DFT results

The ligand transfer O* + Hacnac → O-H* + acnac* (acnac = 4-iminopent-2-en-2-olate), which hands acnac to a top Zn atom (originally bonded to 3 O) on bare (101̄0) surface of wurtzite ZnO (1.34 nm² slab cell) was studied in r2SCAN+rVV10, where its O-Zn separation at the saddle point (bond formed in the reaction) equals 1.97 Å, its H-O separation at the saddle point (bond formed in the reaction) equals 1.19 Å, its hydrogen-nitrogen distance in the transition-state geometry, for the bond that breaks equals 1.30 Å and its ω_imag at the TS, lower bound on its absolute value equals 645 cm-1.